DFT results

rev-vdW-DF2//r2SCAN+rVV10 predicts that the reaction C2H5* + H* → C2H6(g) (recombinative desorption) at two top atoms that face each other across a trough (Al-C2H5 and Sb-H) on otherwise clean AlSb(110) surface (1.61 nm² cell) (remark: not checked against measurements) has a reaction energy with products at infinite separation of -0.56 eV, a ΔE(ads. products), pre-desorption reaction energy of -0.79 eV and a desorption energy of the gaseous product of 0.22 eV.